Relaxed structures from a DFT study of randomly placed Mg atoms on Al sites in Al (Fm-3m); 25.0 per 100 lattice sites

They can include metastable forms, forms that only their symmetry keeps from distorting, and reference structures, such as a clean host or a free molecule. Many lattices were held, and may come from another functional. Learned potentials proposed many of the starting structures, and made any amorphous part.

A periodic cell (156 Al and 52 Mg atoms), relaxed in PBEsol with the lattice free:
208
Lattice="4.1778 -10.3981 10.3508 4.1083 -8.241 -12.3153 14.4094 6.1708 0.0169" pbc="T T T"
Al 6.128 -8.282 -10.257
Al 10.348 -4.108 -10.26
Mg 8.207 -6.224 -10.219
Al 12.367 -6.098 -10.241
Al 14.414 -4.094 -10.24
Al 18.526 -4.123 -10.223
Al 16.484 -2.112 -10.248
Al 8.275 -4.112 -8.26
Al 10.266 -10.374 -8.191
Al 6.165 -10.317 -8.203
Al 4.103 -8.275 -8.226
Al 8.206 -8.339 -8.193
Mg 12.383 -8.278 -8.23
Al 6.098 -6.235 -8.207
Al 10.325 -6.162 -8.249
Al 14.47 -6.135 -8.201
Al 18.518 -6.137 -8.167
Al 12.374 -4.099 -8.216
Al 16.477 -4.112 -8.196
Al 14.405 -2.089 -8.181
Al 16.475 -0.065 -8.198
Al 6.207 -12.361 -6.178
Al 8.233 -10.388 -6.19
Al 6.123 -8.33 -6.216
Al 10.289 -8.302 -6.206
Al 4.064 -6.242 -6.217
Mg 8.259 -6.168 -6.24
Mg 12.361 -6.219 -6.165
Al 16.483 -6.171 -6.176
Al 6.136 -4.131 -6.186
Al 10.323 -4.08 -6.206
Al 14.461 -4.105 -6.192
Al 18.517 -4.147 -6.185
Al 16.46 -2.091 -6.178
Al 12.357 -2.036 -6.181
Al 14.404 -0.027 -6.182
Al 10.317 -12.466 -6.136
Mg 12.406 -10.38 -6.135
Al 14.508 -8.328 -6.119
Mg 18.529 -8.276 -6.102
Mg 8.242 -2.049 -6.149
Al 16.435 1.963 -6.149
Al 6.167 -10.406 -4.198
Al 4.076 -8.293 -4.214
Mg 8.249 -8.309 -4.152
Mg 6.135 -6.195 -4.17
Al 16.488 -4.144 -4.162
Al 14.442 -2.034 -4.178
Al 12.381 -0.007 -4.163
Al 12.455 -12.48 -4.063
Al 8.248 -12.447 -4.114
Mg 10.35 -10.399 -4.083
Al 12.404 -8.334 -4.055
Al 16.488 -8.347 -4.064
Mg 20.652 -8.33 -4.057
Mg 14.48 -6.254 -4.08
Al 10.313 -6.208 -4.131
Al 18.503 -6.209 -4.127
Mg 4.059 -4.096 -4.107
Al 8.271 -4.089 -4.101
Mg 12.352 -4.09 -4.117
Al 6.174 -1.999 -4.093
Al 10.28 -2.013 -4.126
Al 8.203 0.049 -4.081
Al 16.438 -0.032 -4.141
Al 14.432 2.04 -4.09
Al 10.31 -14.519 -4.041
Al 16.513 -12.504 -4.041
Al 18.566 -10.49 -4.05
Al 14.441 -10.413 -4.046
Mg 18.583 -4.248 -2.055
Al 14.505 -4.147 -2.071
Mg 16.487 -2.064 -2.068
Al 8.243 -2.042 -2.083
Al 6.168 0.048 -2.065
Al 14.418 0.031 -2.08
Al 10.314 -16.624 -1.975
Al 8.274 -14.597 -1.975
Mg 12.428 -14.547 -1.967
Al 16.525 -14.498 -1.96
Al 6.216 -12.486 -2.022
Mg 10.361 -12.503 -1.977
Al 14.465 -12.477 -1.981
Al 18.588 -12.52 -1.975
Mg 16.492 -10.46 -1.996
Al 20.656 -10.482 -1.959
Mg 8.174 -10.379 -2.021
Al 12.487 -10.399 -1.986
Al 14.458 -8.386 -2.007
Al 10.378 -8.331 -2.002
Mg 18.573 -8.339 -2.02
Mg 6.092 -8.241 -2.007
Al 16.517 -6.289 -2.029
Al 4.063 -6.172 -2.045
Mg 8.336 -6.195 -1.996
Mg 12.311 -6.246 -2.022
Al 1.997 -4.09 -2.044
Mg 6.201 -4.114 -2.02
Al 10.237 -4.053 -2.017
Al 4.084 -1.98 -2.034
Mg 12.395 -2.026 -2.045
Mg 10.276 0.029 -2.021
Mg 12.37 2.078 -2.03
Al 14.414 4.124 -1.985
Mg 14.463 -6.33 0.016
Mg 12.337 -4.132 0.041
Al 2.032 -2.026 0.032
Al 4.096 0.009 0.007
Al 12.414 0.018 0.047
Al 6.195 2.061 0.003
Al 10.305 2.169 0.042
Al 14.411 6.154 0.026
Al 8.273 -16.636 0.084
Al 10.294 -14.611 0.102
Mg 8.224 -12.502 0.083
Al 12.498 -12.457 0.121
Al 16.517 -12.507 0.11
Mg 18.587 -10.469 0.107
Al 6.135 -10.355 0.129
Mg 10.402 -10.364 0.091
Al 14.463 -10.413 0.101
Al 12.413 -8.366 0.078
Al 16.502 -8.383 0.086
Al 20.658 -8.438 0.081
Al 4.179 -8.232 0.134
Al 18.6 -6.334 0.069
Al 6.17 -6.169 0.141
Al 10.315 -6.249 0.145
Al 8.288 -4.15 0.109
Mg 16.538 -4.161 0.058
Mg 4.086 -4.099 0.055
Al 10.25 -2.11 0.078
Al 14.414 -2.052 0.068
Mg 6.191 -2.045 0.063
Mg 8.223 0.038 0.063
Mg 16.455 -0.006 0.067
Al 14.428 2.126 0.067
Al 12.363 4.137 0.051
Mg 8.249 -8.276 0.15
Al 8.264 -14.618 2.146
Mg 10.33 -12.476 2.147
Al 14.504 -12.445 2.126
Al 6.186 -8.261 2.145
Al 4.144 -6.175 2.146
Al 8.272 -6.17 2.146
Al 6.21 -4.153 2.144
Al 2.071 -4.08 2.138
Al 12.325 -2.115 2.125
Al 16.546 -2.093 2.13
Al 4.09 -2.05 2.119
Al 6.152 -0.015 2.098
Mg 10.375 0.011 2.074
Al 12.37 2.132 2.094
Mg 6.213 -12.493 2.16
Al 8.262 -10.364 2.186
Al 16.517 -10.42 2.155
Al 12.46 -10.342 2.166
Al 14.474 -8.411 2.175
Al 18.583 -8.423 2.151
Al 10.367 -8.315 2.196
Mg 12.392 -6.3 2.186
Mg 16.534 -6.333 2.17
Al 10.303 -4.179 2.173
Mg 14.437 -4.153 2.186
Al 18.578 -4.162 2.166
Al 8.266 -2.171 2.154
Mg 14.382 0.008 2.166
Al 4.15 -4.141 4.137
Al 8.284 -12.427 4.231
Al 6.265 -10.389 4.201
Al 14.487 -10.387 4.204
Al 10.357 -10.35 4.242
Al 16.508 -8.404 4.231
Mg 4.158 -8.278 4.185
Mg 8.287 -8.272 4.181
Mg 18.575 -6.303 4.248
Al 6.215 -6.157 4.158
Al 10.337 -6.24 4.235
Al 8.277 -4.211 4.171
Al 10.365 -2.16 4.176
Mg 14.434 -2.128 4.24
Al 12.329 -0.005 4.194
Al 16.542 0.016 4.186
Al 12.384 -8.351 4.25
Al 14.458 -6.311 4.275
Al 12.346 -4.214 4.251
Al 16.48 -4.218 4.265
Al 14.447 -8.328 6.227
Al 4.166 -6.198 6.197
Al 10.354 -4.232 6.244
Al 6.245 -12.439 6.29
Al 8.312 -10.404 6.283
Mg 6.251 -8.296 6.284
Al 10.35 -8.307 6.27
Al 12.394 -6.281 6.252
Al 16.468 -6.288 6.28
Al 8.314 -6.221 6.269
Al 14.432 -4.259 6.281
Mg 18.569 -4.239 6.32
Al 12.357 -2.186 6.281
Al 16.513 -2.18 6.304
Al 8.317 -8.354 8.31
Al 4.174 -8.348 8.34
Al 12.4 -8.282 8.291
Al 10.373 -6.281 8.281
Al 14.437 -6.274 8.312
Al 16.494 -4.273 8.347
Al 6.243 -10.41 8.36

A periodic cell (156 Al and 52 Mg atoms), relaxed in PBEsol with the lattice free:
208
Lattice="4.1614 -8.2446 -12.3753 -12.3735 4.1688 -8.2442 8.2237 12.3633 -4.1557" pbc="T T T"
Mg -2.1 4.156 -22.775
Al 0.025 6.235 -22.714
Al 2.056 6.248 -20.681
Mg -8.214 -4.05 -20.578
Mg -6.193 -1.962 -20.603
Al -4.145 0.112 -20.615
Mg -2.109 2.102 -20.59
Mg 0.061 4.134 -20.618
Al -4.215 4.186 -20.606
Mg -2.08 6.236 -20.647
Al -0.007 8.342 -20.642
Al 4.169 2.023 -18.561
Al -4.193 2.087 -18.558
Al -2.076 8.309 -18.552
Al 0.008 10.345 -18.594
Al -6.215 -4.083 -18.483
Al -8.23 -1.98 -18.481
Mg -4.112 -1.972 -18.529
Al 2.156 0.014 -18.533
Al -6.229 0.117 -18.524
Al -2.048 0.052 -18.525
Al 0.054 2.05 -18.503
Mg 2.129 4.113 -18.499
Mg 6.198 4.143 -18.535
Al -2.072 4.179 -18.535
Al -4.147 6.238 -18.544
Mg 4.096 6.223 -18.528
Mg 0.033 6.274 -18.529
Al 2.052 8.358 -18.549
Mg -2.076 10.364 -16.553
Mg -4.107 -4.065 -16.496
Mg 0.068 -4.144 -16.503
Al -6.218 -1.971 -16.456
Al 2.197 -2.043 -16.517
Al -2.052 -1.935 -16.478
Al -4.164 0.043 -16.474
Al 0.06 0.049 -16.506
Al 4.162 0.04 -16.511
Al -8.21 0.067 -16.476
Al 6.181 2.041 -16.47
Al -6.216 2.096 -16.504
Mg -2.045 2.079 -16.486
Al 2.102 2.054 -16.499
Al -0.014 4.149 -16.473
Mg -4.156 4.189 -16.512
Al -2.065 6.234 -16.5
Al -4.139 8.254 -16.521
Al 0.013 8.283 -16.503
Al 4.107 8.317 -16.469
Al 2.075 10.34 -16.539
Al 4.179 4.103 -16.433
Al 8.231 4.144 -16.439
Al 6.196 6.213 -16.411
Al 2.06 6.27 -16.444
Al 8.223 -2.044 -14.46
Al -8.212 2.102 -14.481
Al 8.174 2.055 -14.472
Mg 2.08 4.103 -14.451
Al 6.16 4.102 -14.468
Al 10.299 4.185 -14.471
Al -4.136 6.21 -14.471
Al -0.002 6.202 -14.481
Al 4.112 6.218 -14.466
Al 8.259 6.219 -14.484
Al -2.089 8.214 -14.507
Al -6.172 8.285 -14.488
Al 2.11 8.266 -14.465
Al 6.198 8.299 -14.482
Al -4.15 10.313 -14.478
Mg 0.032 10.345 -14.498
Al -2.098 12.398 -14.474
Mg -2.043 -4.088 -14.37
Al 2.135 -4.102 -14.409
Al -4.137 -1.991 -14.408
Mg 0.061 -2.018 -14.423
Al 4.115 -2.017 -14.398
Al -6.197 0.024 -14.436
Al -2.046 -0.008 -14.393
Al 6.171 0.008 -14.414
Mg 2.118 0.064 -14.415
Mg -4.156 2.076 -14.414
Al 0.015 2.084 -14.428
Al 4.188 2.063 -14.411
Al -6.206 4.146 -14.439
Al -2.016 4.216 -14.428
Al 0.035 -6.117 -14.347
Al 4.139 8.288 -12.464
Al -2.09 10.347 -12.492
Al 4.111 -4.068 -12.366
Al 6.181 -2.029 -12.352
Al -8.182 0.047 -12.434
Al -4.135 -0.007 -12.378
Al 6.166 2.04 -12.374
Mg -10.297 2.053 -12.45
Al -6.193 2.082 -12.392
Mg -2.027 2.109 -12.382
Al -8.224 4.118 -12.421
Al 4.143 4.073 -12.388
Mg 8.234 4.127 -12.405
Al -4.12 4.188 -12.4
Al 0.02 4.158 -12.362
Al -2.051 6.129 -12.392
Al -6.15 6.19 -12.417
Al 2.073 6.161 -12.432
Mg 6.182 6.201 -12.444
Al 10.318 6.18 -12.356
Mg -4.09 8.221 -12.411
Mg -0.033 8.223 -12.437
Al 8.247 8.262 -12.41
Al -6.238 10.288 -12.42
Al 2.143 10.359 -12.446
Al -4.101 12.38 -12.391
Mg -0.006 12.43 -12.425
Al -2.098 14.434 -12.372
Al 2.083 -6.115 -12.338
Al 0.043 -4.09 -12.325
Al -2.053 -2.024 -12.336
Al 2.108 -2.037 -12.331
Al 0.064 0.025 -12.323
Al 4.155 0.019 -12.339
Al 2.094 2.07 -12.319
Al -6.105 0.027 -10.382
Al -8.236 2.07 -10.401
Al -4.101 2.11 -10.358
Al -6.127 4.109 -10.42
Al 2.056 4.116 -10.361
Al -10.3 4.167 -10.376
Al -4.086 6.149 -10.35
Mg -8.244 6.215 -10.411
Mg 2.046 8.244 -10.351
Al -6.228 8.298 -10.403
Al 6.207 8.254 -10.397
Mg -4.054 10.315 -10.372
Al 4.13 10.334 -10.433
Mg 2.101 -4.084 -10.269
Al -4.098 -2.049 -10.323
Al 0.035 -2.037 -10.286
Al 4.152 -2.023 -10.305
Mg -2.04 0.012 -10.288
Al 2.092 -0.008 -10.328
Al 6.159 0.005 -10.337
Al 0.046 2.095 -10.314
Al 4.146 2.055 -10.328
Al -2.026 4.143 -10.304
Al 6.181 4.073 -10.301
Al 0.017 6.141 -10.317
Mg 4.127 6.145 -10.342
Al 8.229 6.191 -10.334
Al -2.003 8.153 -10.282
Mg -0.051 10.337 -10.335
Al -2.072 12.448 -10.324
Al 2.076 12.376 -10.342
Al -0.034 14.415 -10.288
Mg 6.187 10.287 -8.366
Al -2.029 -2.07 -8.263
Al 2.102 -2.018 -8.256
Al -4.086 0.021 -8.257
Al 0.041 0.006 -8.266
Al 4.159 -0.036 -8.288
Mg -6.114 2.095 -8.292
Al -2.031 2.105 -8.288
Mg 2.079 2.067 -8.286
Al 6.173 2.07 -8.293
Al -4.043 4.13 -8.283
Al -0.001 4.133 -8.275
Al 4.146 4.126 -8.273
Al 6.229 6.128 -8.288
Mg -6.178 6.193 -8.293
Al -2.017 6.158 -8.274
Mg 4.082 8.239 -8.255
Al 8.214 8.186 -8.348
Mg -4.083 8.258 -8.269
Al -0.009 12.388 -8.283
Mg 4.104 12.401 -8.323
Al 2.032 14.422 -8.332
Mg -8.285 4.069 -8.247
Al 2.016 6.138 -8.233
Al 0.003 8.212 -8.227
Al -2.014 10.28 -8.195
Al 1.998 10.312 -8.227
Al 2.091 -4.124 -6.28
Al 0.028 -2.066 -6.302
Al -2.04 0.039 -6.315
Al 2.095 -0.019 -6.256
Al -4.058 2.08 -6.25
Al -0.007 2.095 -6.244
Mg 4.145 2.06 -6.186
Al -6.143 4.097 -6.175
Al -2.007 4.12 -6.234
Al 2.017 4.149 -6.209
Al 4.096 6.113 -6.222
Mg -4.082 6.2 -6.161
Al -0.032 6.187 -6.231
Al 2.012 8.243 -6.19
Mg 6.151 8.202 -6.151
Mg 8.244 10.272 -6.182
Mg 6.087 12.414 -6.163
Al 4.028 10.282 -6.137
Mg 0 0.057 -4.196
Al -2.034 2.103 -4.173
Al 2.028 2.09 -4.202
Al -0.051 4.116 -4.176
Al 4.137 4.155 -4.187
Mg 2.001 6.207 -4.16
Al 4.024 8.246 -4.145
Al 6.085 10.338 -4.086
Al -0.038 2.126 -2.084
Mg 1.999 4.176 -2.086

A periodic cell (156 Al and 52 Mg atoms), relaxed in PBEsol with the lattice free:
208
Lattice="0.0015 8.2731 12.4014 -0.0144 -12.418 8.2731 16.4302 0.0144 -0.0076" pbc="T T T"
Al 0.034 0.008 0.018
Al 12.38 0.016 0.024
Al 8.214 -0.005 0.06
Al 8.21 -2.1 2.045
Mg 12.35 -2.067 2.046
Al 16.406 -2.064 2.036
Al 2.056 0.002 2.037
Al 4.081 -2.076 2.057
Mg 6.146 -0.025 2.075
Al 10.272 0.042 2.055
Al 14.381 0.023 2.058
Mg 14.402 -6.169 4.147
Al 2.027 -6.125 4.14
Mg 6.087 -6.138 4.092
Al 10.34 -6.136 4.137
Al -0.004 -4.149 4.106
Al 4.073 -4.125 4.108
Al 8.203 -4.08 4.101
Mg 2.071 -2.103 4.095
Al 6.127 -2.12 4.144
Mg 10.292 -2.054 4.142
Al 14.338 -2.091 4.123
Al 12.347 0.038 4.142
Mg 16.39 0.054 4.094
Al 2.067 2.119 4.129
Al 14.349 2.102 4.104
Al 12.348 -4.121 4.154
Al 4.129 -0.003 4.151
Mg 8.214 0.013 4.178
Al 6.17 2.134 4.178
Al 10.293 2.062 4.156
Al 4.141 2.141 6.14
Al 12.307 2.084 6.147
Al 1.997 -8.272 6.247
Mg 6.083 -8.338 6.206
Al 14.418 -8.259 6.219
Al 10.345 -8.242 6.167
Al 0.013 -6.183 6.242
Al 12.36 -6.188 6.204
Al 4.028 -6.146 6.228
Mg 8.215 -6.144 6.163
Al 2.061 -4.169 6.221
Al 6.086 -4.09 6.209
Al 10.321 -4.099 6.184
Al 14.358 -4.145 6.234
Al 4.122 -2.123 6.194
Al 8.185 -2.092 6.189
Mg 16.381 -2.12 6.204
Al 12.344 -2.049 6.212
Mg 2.1 0.014 6.189
Al 6.122 0.006 6.161
Al 10.322 0.025 6.215
Al 14.304 0.016 6.162
Al 8.213 2.128 6.196
Al 16.414 2.142 6.161
Al 14.391 -6.225 8.247
Al 12.336 -4.124 8.23
Al 10.294 -2.056 8.231
Al 14.332 -2.07 8.24
Mg 8.166 -0.011 8.223
Al 12.316 0.012 8.228
Al 6.117 2.126 8.188
Al 10.292 2.076 8.223
Al 8.195 4.14 8.168
Mg 12.32 4.137 8.246
Al 0.008 4.195 8.205
Al 4.119 4.204 8.185
Al 1.975 -10.353 8.256
Al 6.143 -10.399 8.286
Mg 10.313 -10.322 8.259
Mg 14.394 -10.318 8.279
Al 0.014 -8.251 8.289
Mg 4.056 -8.27 8.287
Mg 8.149 -8.271 8.302
Al 12.385 -8.233 8.266
Al 2.023 -6.198 8.286
Al 6.076 -6.175 8.29
Mg 10.326 -6.201 8.284
Al 0.024 -4.186 8.283
Al 4.071 -4.159 8.281
Mg 8.205 -4.105 8.297
Al 2.082 -2.173 8.3
Al 6.117 -2.086 8.263
Mg 4.158 -0.018 8.268
Mg 16.407 -0.013 8.293
Mg 2.064 2.144 8.259
Mg 14.384 2.091 8.259
Al 0.017 -10.326 10.32
Al 2.021 -8.246 10.344
Al 14.366 -8.23 10.339
Al 0.015 -6.226 10.319
Al 2.05 -4.186 10.347
Mg 14.397 -4.174 10.303
Al 0.003 -2.153 10.346
Al 8.191 -2.06 10.331
Mg 12.332 -2.058 10.312
Al 10.294 0.029 10.262
Al 14.36 0.01 10.338
Mg 8.166 2.123 10.287
Al 12.333 2.068 10.336
Al 10.287 4.146 10.325
Mg 6.065 4.193 10.318
Mg 0.001 6.229 10.338
Mg 8.212 6.161 10.334
Al 4.039 6.268 10.315
Al 12.347 -10.361 10.394
Mg 4.07 -10.334 10.365
Al 8.171 -10.333 10.389
Mg 10.284 -8.288 10.412
Al 6.135 -8.236 10.426
Al 4.051 -6.22 10.379
Al 8.173 -6.224 10.424
Al 12.356 -6.217 10.358
Mg 6.108 -4.161 10.374
Al 10.271 -4.17 10.365
Al 4.086 -2.126 10.368
Mg 2.081 -0.025 10.396
Al 6.098 -0.038 10.358
Al 4.163 2.064 10.389
Al 16.387 2.15 10.395
Al 14.413 4.139 10.379
Mg 2.1 4.169 10.355
Mg 12.374 6.207 10.357
Mg 0.001 -8.26 12.395
Al 8.179 -8.276 12.442
Al 12.348 -8.286 12.418
Al 4.077 -8.229 12.42
Al 2.053 -6.189 12.408
Al 6.116 -6.229 12.443
Al 10.229 -6.215 12.387
Al 14.406 -6.199 12.4
Al 0.035 -4.193 12.412
Al 4.064 -4.182 12.423
Al 8.154 -4.172 12.392
Al 12.355 -4.199 12.369
Al 2.059 -2.177 12.412
Al 6.111 -2.103 12.418
Mg 10.245 -2.061 12.376
Al 14.42 -2.107 12.401
Al 4.149 -0.021 12.402
Mg 8.127 0.014 12.41
Mg 16.39 -0.001 12.395
Al 12.422 0.06 12.373
Al 2.063 2.119 12.42
Mg 10.31 2.099 12.388
Al 14.371 2.109 12.414
Al 12.38 4.127 12.397
Al 0.005 4.153 12.448
Al 6.113 6.189 12.449
Al 14.421 6.225 12.42
Al 4.037 8.256 12.387
Al 6.094 2.096 12.455
Al 8.177 4.148 12.461
Al 4.087 4.16 12.463
Al 2.051 6.228 12.454
Al 10.256 6.161 12.463
Al 10.222 -8.279 14.407
Al 6.134 -8.243 14.448
Al 14.392 -8.245 14.429
Al 8.159 -6.24 14.437
Al 6.107 -4.181 14.425
Al 4.084 -2.156 14.435
Mg 2.065 -0.023 14.408
Al 6.053 -0.026 14.443
Al 0.008 2.126 14.442
Al 4.075 2.118 14.434
Al 14.405 4.152 14.449
Al 2.07 -8.206 14.456
Al 0.023 -6.18 14.467
Al 4.075 -6.194 14.452
Mg 12.339 -6.196 14.458
Al 2.045 -4.163 14.458
Mg 10.22 -4.178 14.466
Al 14.458 -4.161 14.462
Al 8.099 -2.136 14.453
Mg 12.426 -2.098 14.46
Al 16.416 -2.147 14.463
Al 14.384 0.033 14.467
Mg 10.322 0.056 14.498
Al 12.378 2.144 14.483
Al 8.185 2.16 14.475
Al 2.05 4.139 14.452
Al 10.275 4.126 14.486
Al 6.12 4.18 14.46
Al 6.105 -6.201 16.448
Al 10.196 -6.262 16.497
Al 2.045 -6.173 16.484
Al 14.439 -6.195 16.505
Al 4.062 -4.162 16.489
Al 8.125 -4.173 16.48
Al 0.008 -4.137 16.521
Al 2.031 -2.156 16.538
Al 6.078 -2.154 16.472
Mg 0.041 -0.018 16.537
Mg 4.014 -0.028 16.545
Mg 8.16 -0.018 16.49
Al 12.435 -4.147 16.567
Mg 10.288 -2.075 16.567
Al 14.43 -2.063 16.567
Al 12.397 0.034 16.573
Mg 6.102 -4.174 18.603
Mg 10.258 -4.172 18.601
Al 2.026 -4.139 18.598
Al 14.419 -4.1 18.594
Al 0.021 -2.094 18.607
Al 3.993 -2.135 18.611
Al 8.159 -2.139 18.606
Al 12.403 -2.038 18.589
